DFT results

Within r2SCAN molecular dynamics, one impact of a neutral 5 eV H atom on monolayer of MoS2 (incident along the normal, aimed at a point 0.1 Å from the highest Mo atom, on a line that passes 1.77 Å from S at the top and 1.80 Å from S at the top, slab at 0 K, depths below the host's highest atom, negative above it) (remark: one trajectory, not a mean) is found to have a kinetic energy of the slab (at 12.3 fs) of 0.22 eV, a kinetic energy of the slab (at 14.5 fs) of 0.24 eV, a kinetic energy of the slab (at 16.6 fs) of 0.24 eV, a kinetic energy of the slab (at 18.7 fs) of 0.22 eV, a kinetic energy of the slab (at 20.8 fs) of 0.19 eV and a kinetic energy of the slab (at 22.9 fs) of 0.16 eV.
Within r2SCAN molecular dynamics, one impact of a neutral 15 eV He atom on bare W(100) (incident along the normal, on a line that passes 0.46 Å from W at the top and 1.80 Å from W 1.5 Å below the top, slab at 0 K, depths below the host's highest atom, negative above it) (remark: one trajectory, not a mean) is found to have a kinetic energy of the slab (at 74.6 fs) of 0.29 eV.
Within r2SCAN molecular dynamics, one impact of a neutral 25 eV Ne atom on Cu(111) without adsorbates (perpendicular incidence, nominal impact point 0.1 Å from the topmost Cu, incidence axis 0.10 Å from Cu in the top layer and 1.36 Å from Cu 2.1 Å below that layer, Ts = 0 K, depth zero at the host's topmost atom and increasing into the bulk) (remark: the pseudopotentials make the closest collision's repulsion too low; one trajectory, not a mean) is found to have a kinetic energy of the slab (at 0.8 fs) of 0.00 eV, a kinetic energy of the slab (at 5 fs) of 0.00 eV, a kinetic energy of the slab (at 9.3 fs) of 0.00 eV, a kinetic energy of the slab (at 13.6 fs) of 0.04 eV, a kinetic energy of the slab (at 18.5 fs) of 5.11 eV and a kinetic energy of the slab (at 23 fs) of 14.82 eV.
Within r2SCAN molecular dynamics, one impact of a neutral 25 eV Ar atom on rearranged form of amorphous Si3N4 with NH2 and NH (incident along the normal, on a line that passes 1.32 Å from N 3.1 Å below the top and 1.86 Å from N 2.8 Å below the top, slab at 0 K, depths below the host's highest atom, negative above it) (remark: one trajectory, not a mean; a learned potential made the glass) is found to have a kinetic energy of the slab (at 215.6 fs) of 6.17 eV.
Within r2SCAN molecular dynamics, one impact of a neutral 50 eV Ar atom on clean Si(100)-p(2×2) asymmetric-dimer surface after addition of 13.5 F/nm² (incident at 75° from the normal, on a line that passes 1.42 Å from F 0.9 Å above the top and 1.69 Å from F 0.3 Å above the top, slab at 0 K, depths below the host's highest atom, negative above it) (remark: one trajectory, not a mean) is found to have a kinetic energy of the slab (at 0.8 fs) of 0.00 eV, a kinetic energy of the slab (at 5 fs) of 0.00 eV, a kinetic energy of the slab (at 9.2 fs) of 0.00 eV, a kinetic energy of the slab (at 13.4 fs) of 0.00 eV, a kinetic energy of the slab (at 17.6 fs) of 0.02 eV and a kinetic energy of the slab (at 21.8 fs) of 0.11 eV.
One impact of a neutral 5 eV Ar atom on graphite(0001) surface (target at 0 K, bombarded at 60° to the normal, line of incidence 1.62 and 0.99 Å from two C atoms in the top surface plane, depth zero at the highest host atom, negative on the vacuum side) was studied in r2SCAN molecular dynamics (remark: the total energy wasn't well conserved; one trajectory, not a mean), where its kinetic energy of the slab (at 88.4 fs) equals 0.54 eV, its kinetic energy of the slab (at 104 fs) equals 0.58 eV, its kinetic energy of the slab (at 119.6 fs) equals 0.59 eV, its kinetic energy of the slab (at 150.7 fs) equals 0.47 eV, its kinetic energy of the slab (at 166.3 fs) equals 0.68 eV and its kinetic energy of the slab (at 207.9 fs) equals 1.00 eV.
Within r2SCAN molecular dynamics, one impact of a neutral 25 eV Ar atom on chlorinated monoclinic HfO2(-111), with 2.3 terminal Cl and 6.9 bridging Cl per nm² (incident along the normal, aimed at a point 0.1 Å from the highest atom, which is Cl, on a line that passes 0.07 Å from Cl 2.1 Å above the top and 0.70 Å from Hf 0.2 Å below the top, slab at 0 K, depths below the host's highest atom, negative above it) (remark: one trajectory, not a mean) is found to have a kinetic energy of the slab (at 1.2 fs) of 0.00 eV, a kinetic energy of the slab (at 7.1 fs) of 0.00 eV, a kinetic energy of the slab (at 13.1 fs) of 0.02 eV, a kinetic energy of the slab (at 19.4 fs) of 0.91 eV, a kinetic energy of the slab (at 24.4 fs) of 5.77 eV and a kinetic energy of the slab (at 39.8 fs) of 15.76 eV.
One impact of a neutral 14.3 eV Xe atom on Pt(111) without adsorbates (target at 0 K, bombarded at 45° to the normal, line of incidence 0.70 and 1.57 Å from two Pt atoms in the top surface plane, depth zero at the highest host atom, negative on the vacuum side) was studied in r2SCAN molecular dynamics (remark: one trajectory, not a mean), where its kinetic energy of the slab (at 1.3 fs) equals 0.00 eV, its kinetic energy of the slab (at 16.5 fs) equals 0.00 eV, its kinetic energy of the slab (at 30.6 fs) equals 0.00 eV, its kinetic energy of the slab (at 44.8 fs) equals 0.00 eV, its kinetic energy of the slab (at 59 fs) equals 0.01 eV and its kinetic energy of the slab (at 73.8 fs) equals 0.07 eV.